With PBEsol, we obtain for GaBP2 (Cmmm) an average volume per atom of 16.4 A^3/atom.
Calculations on Mg6Cd15Sb2Te19 (No. 8) (dopants close together) with r2SCAN yield an E_int of the pair (< 0 for attraction) of -0.505 eV.